Relaxed structures from a DFT study of interstitial F at the In core of the 30° Shockley partial in InP (F-43m)

They can include metastable forms and reference structures, such as a clean host or a free molecule. Learned potentials proposed many of the starting structures, and made any amorphous part.

The defect in the dipole's cell (FIn288P288, charge -1), relaxed in r2SCAN:
577
Lattice="22.3452 -20.4671 0.9988 21.172 20.4671 -0.9253 0 0 16.707" pbc="T T T"
P 13.004 9.791 -0.406
In 27.551 7.216 -0.251
P 27.511 9.775 -0.252
In 15.432 10.634 -0.274
In 29.907 10.641 -0.336
P 17.894 6.387 -0.228
P 25.143 6.37 -0.194
In 20.315 7.225 -0.192
P 20.284 9.781 -0.205
In 22.697 10.628 -0.199
P 15.466 13.193 -0.247
P 22.698 13.185 -0.158
In 17.887 14.044 -0.168
In 25.103 14.036 -0.193
In 25.224 3.811 -0.136
P 17.966 16.601 -0.073
P 25.13 16.592 -0.11
In 20.386 17.469 -0.051
In 15.86 0.442 0.03
P 13.522 -0.48 0.138
In 13.548 -3.035 0.293
P 33.026 -3.763 0.362
In 11.175 -6.569 0.488
In 32.959 -6.317 0.496
P 11.225 -4.052 0.496
P 8.735 -7.282 0.625
In 6.345 -3.005 0.742
In 35.425 -2.949 0.87
P 6.395 -0.441 0.875
In 4.061 0.471 0.997
P 42.966 -0.44 1.105
In 40.569 0.422 1.172
P 4.408 3.005 1.248
P 35.633 -0.406 1.298
In 6.859 3.836 1.305
P 6.922 6.39 1.419
In 35.933 3.897 1.527
P 9.976 -0.637 1.633
P 35.974 6.448 1.565
In 9.36 7.211 1.613
P 11.893 2.921 1.716
P 33.529 3.158 1.702
In 31.145 7.283 1.706
P 31.129 9.832 1.736
In 11.796 10.674 1.668
In 14.303 3.828 1.841
P 14.244 6.383 1.762
P 28.762 6.382 1.831
P 16.653 9.786 1.825
In 26.31 10.626 1.843
In 28.838 3.814 1.871
P 21.524 6.375 1.903
In 16.669 7.23 1.85
In 23.937 7.22 1.893
P 23.902 9.779 1.886
In 19.073 10.633 1.882
P 19.091 13.191 1.923
P 26.303 13.184 1.88
In 21.504 14.045 1.94
P 19.184 2.975 1.95
P 26.43 2.97 1.959
In 21.6 3.818 1.965
P 21.567 16.603 2.034
In 23.976 17.469 2.005
P 24.175 -0.446 2.107
P 31.308 -0.328 2.084
In 12.245 0.411 2.141
In 19.349 0.425 2.127
In 26.579 0.411 2.061
In 24.365 -3.001 2.231
P 16.946 -0.427 2.181
P 19.53 -17.483 2.303
In 21.934 -16.619 2.253
P 22.005 -14.061 2.337
In 24.42 -13.209 2.34
In 21.999 -6.388 2.331
P 21.938 -3.834 2.253
In 17.102 -2.981 2.295
In 31.58 -2.863 2.254
In 17.203 -13.188 2.402
P 24.444 -10.652 2.368
P 17.203 -10.633 2.429
In 19.611 -9.79 2.375
In 26.864 -9.802 2.409
P 19.585 -7.235 2.356
P 26.855 -7.249 2.372
In 14.751 -6.405 2.448
P 29.209 -3.866 2.371
P 14.707 -3.847 2.407
In 33.569 0.708 2.382
In 29.284 -6.403 2.459
In 9.961 -3.102 2.479
P 31.728 -10.685 2.555
In 12.373 -9.821 2.571
P 12.355 -7.269 2.612
P 34.166 -7.226 2.611
In 7.531 -6.435 2.721
In 36.596 -6.399 2.832
P 7.558 -3.883 2.78
In 7.826 0.432 2.805
P 36.672 -3.843 2.941
In 39.11 -3.011 3.028
P 2.977 -0.438 3.105
P 39.382 -0.461 3.246
In 0.588 0.436 3.166
In 36.986 0.365 3.366
P 8.136 2.931 3.377
P 37.1 2.956 3.58
In 10.593 3.728 3.742
P 10.585 6.309 3.724
In 34.773 7.27 3.671
In 32.377 3.992 3.822
P 32.343 6.524 3.804
In 13.002 7.214 3.834
P 13.008 9.784 3.775
In 29.923 10.658 3.834
In 27.556 7.235 3.917
P 27.522 9.794 3.922
In 15.432 10.638 3.904
P 15.457 13.198 3.934
P 15.526 2.971 3.967
P 30.023 3.004 3.984
In 17.954 3.817 4.023
In 25.221 3.821 4.034
P 17.888 6.374 3.95
P 25.15 6.38 3.98
In 20.308 7.221 3.986
P 20.286 9.78 3.971
In 22.7 10.632 3.977
P 22.714 13.193 4.017
In 17.879 14.041 4.015
In 25.122 14.052 3.982
P 22.816 2.969 4.061
P 17.95 16.598 4.122
P 25.19 16.615 4.065
In 20.366 17.464 4.133
P 20.58 -0.437 4.202
P 27.742 -0.447 4.195
In 15.661 0.426 4.231
In 22.977 0.415 4.181
In 30.125 0.432 4.179
P 23.132 -17.473 4.34
In 25.551 -16.609 4.343
In 20.725 -2.99 4.333
In 18.315 -16.63 4.402
P 25.63 -14.053 4.433
In 20.796 -13.208 4.431
P 23.21 -7.24 4.429
In 18.379 -6.393 4.446
In 25.634 -6.395 4.449
P 18.319 -3.839 4.375
P 25.557 -3.841 4.366
In 27.982 -2.997 4.41
P 13.22 -0.436 4.367
P 18.39 -14.065 4.477
In 28.054 -13.203 4.498
P 20.814 -10.647 4.462
P 28.094 -10.643 4.51
In 16.001 -9.798 4.529
In 23.229 -9.796 4.453
P 15.975 -7.245 4.519
P 32.978 -3.704 4.496
In 13.474 -2.987 4.473
P 13.602 -10.652 4.627
In 30.525 -9.793 4.626
P 30.547 -7.228 4.563
In 11.112 -6.36 4.673
In 32.958 -6.275 4.657
P 11.056 -3.767 4.689
P 8.73 -7.254 4.8
In 6.432 -2.998 4.91
In 35.427 -2.986 5.031
P 6.74 -0.438 4.998
In 4.295 0.43 5.139
In 33.63 0.662 5.172
P 42.89 -0.443 5.296
In 40.499 0.427 5.378
P 4.446 2.984 5.413
P 35.865 -0.489 5.505
In 6.884 3.82 5.462
P 6.934 6.381 5.581
In 35.956 3.896 5.686
P 35.979 6.447 5.747
In 9.367 7.207 5.782
In 11.796 10.683 5.838
P 11.842 2.885 5.922
P 33.567 3.12 5.881
P 14.231 6.359 5.944
In 31.136 7.304 5.908
P 31.125 9.849 5.918
In 14.274 3.796 6.03
In 28.805 3.852 6.046
P 28.749 6.41 6.011
In 16.659 7.217 6.026
P 16.65 9.776 5.999
In 26.308 10.622 6.018
P 19.189 2.975 6.123
P 26.413 2.972 6.132
In 21.603 3.819 6.139
P 21.526 6.375 6.078
In 23.938 7.22 6.068
P 23.901 9.777 6.062
In 19.071 10.626 6.058
P 19.095 13.184 6.097
P 26.297 13.177 6.062
In 21.507 14.044 6.111
P 31.497 -0.368 6.215
P 21.576 16.602 6.2
In 23.983 17.478 6.163
P 16.965 -0.436 6.277
P 24.147 -0.444 6.296
In 19.362 0.425 6.262
In 26.542 0.414 6.263
In 21.922 -16.614 6.433
P 21.919 -3.838 6.441
In 17.099 -2.988 6.447
In 24.335 -2.995 6.438
P 19.515 -17.48 6.481
P 22.002 -14.056 6.515
In 24.415 -13.195 6.518
P 24.448 -10.638 6.544
P 19.581 -7.235 6.54
In 21.995 -6.392 6.513
P 14.706 -3.856 6.532
P 29.27 -3.81 6.513
In 31.702 -2.907 6.544
In 17.208 -13.188 6.578
P 17.204 -10.633 6.614
In 19.612 -9.791 6.556
In 26.872 -9.79 6.59
P 26.87 -7.231 6.552
In 14.756 -6.411 6.605
In 29.298 -6.371 6.622
In 12.103 0.402 6.562
P 31.733 -10.689 6.731
In 12.373 -9.824 6.707
P 12.357 -7.274 6.701
P 34.161 -7.213 6.774
In 7.525 -6.45 6.909
In 9.925 -3.101 6.919
In 36.593 -6.401 7.023
P 7.527 -3.903 7.001
P 36.646 -3.846 7.134
In 39.081 -2.996 7.213
P 3.009 -0.427 7.193
In 7.682 0.448 7.232
In 0.612 0.437 7.283
P 39.326 -0.444 7.47
In 36.932 0.446 7.62
P 8.091 2.966 7.579
P 9.932 -0.628 7.743
P 37.102 3.005 7.769
In 34.759 7.28 7.847
In 10.563 3.743 7.939
P 10.579 6.318 7.901
P 13.007 9.792 7.947
In 32.359 3.913 7.965
P 32.347 6.468 7.969
In 12.998 7.221 8.009
In 29.905 10.645 8.019
P 15.555 2.975 8.14
P 29.994 3.008 8.136
P 17.895 6.387 8.126
In 27.542 7.229 8.107
P 20.285 9.781 8.149
P 27.508 9.785 8.103
In 15.435 10.633 8.081
P 15.467 13.192 8.111
In 30.187 0.455 8.231
P 22.806 2.968 8.241
In 17.969 3.836 8.195
In 25.215 3.816 8.218
P 25.138 6.375 8.16
In 20.314 7.226 8.162
In 22.697 10.628 8.154
P 22.699 13.185 8.196
In 17.889 14.043 8.187
In 25.104 14.036 8.16
P 25.132 16.592 8.244
P 27.787 -0.43 8.337
P 17.963 16.6 8.284
In 20.384 17.468 8.304
P 20.53 -0.432 8.387
In 15.859 0.442 8.384
In 22.939 0.413 8.37
P 23.14 -17.474 8.505
In 25.56 -16.612 8.501
P 25.576 -3.833 8.537
In 20.691 -2.985 8.511
P 13.521 -0.48 8.492
In 18.329 -16.62 8.589
P 25.633 -14.056 8.598
In 20.799 -13.204 8.612
P 20.819 -10.645 8.639
In 23.233 -9.795 8.632
P 23.216 -7.238 8.606
In 18.361 -6.39 8.625
In 25.637 -6.389 8.628
P 18.285 -3.833 8.553
In 13.548 -3.035 8.646
In 28.003 -2.977 8.56
P 18.394 -14.058 8.657
In 28.062 -13.218 8.664
P 28.093 -10.655 8.685
In 15.983 -9.795 8.706
P 15.952 -7.237 8.7
P 30.533 -7.229 8.732
P 32.972 -3.736 8.725
P 13.573 -10.627 8.804
In 30.521 -9.798 8.796
In 11.175 -6.567 8.841
In 32.953 -6.313 8.837
P 11.226 -4.051 8.85
P 8.735 -7.279 8.979
In 6.347 -3.005 9.096
In 35.412 -2.933 9.21
P 6.395 -0.441 9.229
In 4.061 0.47 9.351
P 42.97 -0.441 9.46
In 40.574 0.422 9.531
P 35.625 -0.398 9.64
P 4.408 3.004 9.601
In 6.859 3.834 9.658
P 6.923 6.388 9.771
In 35.923 3.882 9.878
P 35.967 6.436 9.917
P 9.977 -0.637 9.986
P 33.518 3.131 10.048
In 9.363 7.201 9.964
In 11.795 10.679 10.017
P 11.893 2.921 10.07
P 14.245 6.383 10.115
In 31.141 7.29 10.065
P 31.127 9.838 10.091
In 14.303 3.827 10.195
In 28.82 3.832 10.246
P 28.756 6.394 10.185
In 16.67 7.229 10.205
In 23.935 7.223 10.249
P 16.654 9.785 10.179
P 23.902 9.781 10.24
In 19.074 10.632 10.237
In 26.309 10.629 10.2
P 26.303 13.186 10.235
P 31.266 -0.452 10.345
P 19.181 2.975 10.305
P 26.422 2.969 10.308
In 21.596 3.819 10.322
P 21.523 6.376 10.258
P 19.092 13.19 10.278
In 21.505 14.044 10.294
In 26.578 0.411 10.422
P 21.568 16.602 10.387
In 23.977 17.469 10.358
P 16.943 -0.427 10.535
P 24.171 -0.441 10.453
In 12.246 0.411 10.496
In 19.346 0.425 10.482
In 21.935 -16.619 10.608
P 21.91 -3.84 10.601
In 24.321 -2.994 10.599
P 19.531 -17.483 10.658
P 22.006 -14.061 10.691
In 24.421 -13.209 10.694
P 24.445 -10.651 10.722
In 19.607 -9.795 10.728
P 19.579 -7.239 10.708
P 26.856 -7.248 10.729
In 21.992 -6.394 10.686
P 29.235 -3.841 10.666
In 17.1 -2.981 10.65
In 33.514 0.662 10.692
In 17.197 -13.195 10.755
P 17.199 -10.639 10.782
In 26.867 -9.805 10.766
In 14.751 -6.405 10.802
In 29.282 -6.395 10.8
P 14.706 -3.847 10.762
In 9.963 -3.102 10.833
In 31.66 -2.952 10.766
P 31.733 -10.697 10.901
In 12.373 -9.82 10.925
P 12.355 -7.268 10.966
P 34.161 -7.216 10.957
In 7.531 -6.434 11.076
P 7.559 -3.882 11.134
In 36.593 -6.394 11.185
In 7.827 0.431 11.158
P 36.649 -3.837 11.288
In 39.096 -3.01 11.379
P 2.978 -0.439 11.459
In 0.588 0.435 11.521
P 39.372 -0.461 11.597
In 36.975 0.367 11.715
P 8.136 2.93 11.73
P 37.096 2.956 11.932
In 34.77 7.265 12.024
In 10.594 3.727 12.097
P 10.585 6.308 12.079
P 13.006 9.786 12.124
In 32.372 3.982 12.166
P 32.34 6.515 12.155
In 13.002 7.216 12.185
In 29.923 10.658 12.192
P 15.526 2.97 12.321
P 30.023 2.978 12.318
P 17.887 6.373 12.305
P 25.148 6.381 12.333
In 20.308 7.221 12.342
In 27.555 7.235 12.279
P 20.286 9.779 12.326
P 27.522 9.794 12.278
In 15.43 10.64 12.256
In 22.699 10.632 12.333
P 15.454 13.201 12.285
In 25.122 14.052 12.338
P 22.814 2.968 12.414
In 17.954 3.816 12.379
In 25.218 3.822 12.39
P 22.714 13.193 12.372
In 17.878 14.042 12.367
P 25.191 16.615 12.419
P 27.725 -0.461 12.541
In 22.976 0.413 12.537
In 30.116 0.396 12.465
P 17.947 16.599 12.469
In 20.364 17.464 12.483
P 20.579 -0.439 12.555
In 15.661 0.426 12.587
P 23.131 -17.475 12.694
In 25.55 -16.613 12.696
P 25.518 -3.855 12.703
P 18.316 -3.841 12.73
In 20.722 -2.991 12.696
In 27.935 -3.02 12.698
P 13.221 -0.435 12.721
In 18.312 -16.632 12.755
P 18.386 -14.068 12.83
P 25.627 -14.058 12.787
In 20.792 -13.212 12.784
P 20.807 -10.652 12.815
In 23.222 -9.803 12.806
P 23.198 -7.248 12.782
In 18.377 -6.395 12.801
In 25.621 -6.407 12.805
In 13.475 -2.987 12.829
In 28.052 -13.21 12.85
P 28.09 -10.653 12.865
In 15.999 -9.801 12.882
P 30.543 -7.253 12.893
P 15.973 -7.248 12.873
P 32.955 -3.719 12.938
P 13.6 -10.656 12.98
In 30.525 -9.812 12.968
In 11.113 -6.36 13.028
In 32.949 -6.294 13.016
P 11.057 -3.767 13.044
P 8.73 -7.254 13.155
In 6.433 -2.998 13.264
In 35.422 -2.974 13.389
P 6.741 -0.438 13.352
In 4.295 0.429 13.493
In 33.595 0.66 13.484
P 42.884 -0.443 13.649
In 40.491 0.425 13.731
P 35.838 -0.474 13.847
P 4.446 2.982 13.767
In 6.884 3.819 13.816
P 6.933 6.379 13.935
In 35.949 3.895 14.038
P 35.977 6.446 14.1
In 9.365 7.208 14.137
P 33.564 3.111 14.222
In 11.795 10.679 14.19
P 11.841 2.886 14.277
P 14.229 6.36 14.297
In 31.137 7.293 14.264
P 31.126 9.84 14.272
In 14.274 3.797 14.384
In 28.823 3.822 14.407
P 21.527 6.373 14.433
P 28.755 6.388 14.359
In 16.657 7.218 14.379
In 23.939 7.218 14.424
P 16.648 9.778 14.352
P 23.901 9.775 14.417
In 19.069 10.627 14.411
In 26.309 10.62 14.375
P 19.093 13.185 14.449
P 26.297 13.176 14.417
P 31.478 -0.356 14.5
P 19.191 2.974 14.478
P 26.417 2.974 14.478
In 21.606 3.817 14.496
In 21.506 14.044 14.464
In 23.982 17.479 14.516
P 24.145 -0.452 14.645
P 16.968 -0.437 14.632
In 19.366 0.423 14.619
In 26.537 0.418 14.619
P 21.575 16.603 14.551
P 29.185 -3.919 14.735
P 19.51 -17.483 14.834
In 21.918 -16.62 14.786
P 21.928 -3.838 14.796
In 17.102 -2.989 14.806
In 24.353 -3.005 14.817
P 21.994 -14.063 14.868
In 17.205 -13.189 14.932
In 24.408 -13.208 14.872
P 24.433 -10.655 14.898
In 19.61 -9.792 14.91
In 26.855 -9.815 14.945
P 26.837 -7.267 14.906
P 19.58 -7.236 14.894
In 21.994 -6.392 14.872
In 29.265 -6.437 14.945
P 14.708 -3.857 14.888
In 12.103 0.403 14.917
P 17.202 -10.634 14.967
In 14.756 -6.413 14.96
In 31.563 -2.888 14.984
P 31.73 -10.689 15.084
In 12.373 -9.827 15.061
P 12.358 -7.276 15.055
P 34.159 -7.22 15.13
In 7.525 -6.451 15.264
In 9.925 -3.101 15.273
In 36.589 -6.396 15.373
P 7.527 -3.903 15.355
P 36.653 -3.842 15.483
P 3.008 -0.426 15.546
In 39.084 -2.995 15.562
In 0.61 0.436 15.635
In 7.682 0.449 15.586
P 39.312 -0.442 15.82
P 8.091 2.967 15.933
In 36.914 0.446 15.971
P 9.932 -0.628 16.097
P 37.097 3.007 16.122
In 34.756 7.277 16.2
In 10.562 3.747 16.293
In 32.342 3.884 16.314
P 10.576 6.323 16.258
P 32.351 6.449 16.321
In 12.997 7.221 16.362
P 29.997 2.95 16.484
P 15.555 2.976 16.493
In 17.97 3.836 16.548
In 30.2 0.34 16.604
P 22.813 2.964 16.595
P 20.537 -0.434 16.742
P 27.757 -0.424 16.684
In 22.949 0.408 16.724
F 30.386 -2.184 16.784
P 23.138 -17.475 16.858
In 18.325 -16.621 16.941
In 25.56 -16.614 16.855
P 18.294 -3.832 16.909
P 25.637 -3.817 16.889
In 20.706 -2.988 16.87
In 28.152 -2.965 16.87
P 18.392 -14.059 17.01
P 25.632 -14.058 16.952
In 20.798 -13.205 16.965
In 28.061 -13.219 17.019
P 28.092 -10.658 17.039
P 20.818 -10.646 16.993
In 23.232 -9.793 16.986
P 23.22 -7.238 16.96
In 18.363 -6.39 16.98
In 25.637 -6.365 16.981
In 15.983 -9.796 17.06
P 15.954 -7.238 17.054
P 30.527 -7.222 17.081
P 13.572 -10.63 17.158
In 30.519 -9.789 17.151
